Within PET-MAD-S 1.6 (machine-learned potential), neutral He in an interstitial position (He_i) in CuIr2Sc3 (space group Cmmm) (supercell size: 24 atoms, reference: pure elements) is found to have a defect formation enthalpy ΔHf of 2.57 eV.